Computed values

Crystal & Space group & Case & Method & Remark & ω$_{max}$(Γ) [1/cm] \\
\hline
trigonal AlGa$_2$BAs$_4$ & P3m1 & - & HSE06 & without LO-TO splitting & 633 \\
orthorhombic ordered Zr$_{0.5}$Ti$_{0.5}$WN & Amm2 & - & PBEsol & without LO-TO splitting & 727 \\
triclinic ordered WOI$_{3.5}$Br$_{0.5}$ & P1 & - & rVV10 & without LO-TO splitting & 779 \\
chalcopyrite silver aluminum diselenide & - & under uniaxial strain of +2% in the [001] direction, other dimensions fixed & PET-OMat-S (machine-learned potential) & without LO-TO splitting & 334 \\
CaVO2H & P4/mmm & - & r2SCAN & not the ground state; doubtful; without LO-TO splitting & 1729 \\
cubic AlNiMoTa & F$\bar{4}$3m & - & SOGGA11 & without LO-TO splitting & 269 \\
cubic HgPd$_7$ & Fm$\bar{3}$m & - & GFN1-xTB (tight binding) & without LO-TO splitting & 201 \\
rhombohedral Pt$_3$Si$_2$ & R$\bar{3}$m & lattice fixed to that of Co$_3$Si$_2$ & MACE-MPA-0 (machine-learned potential) & without LO-TO splitting & 693 \\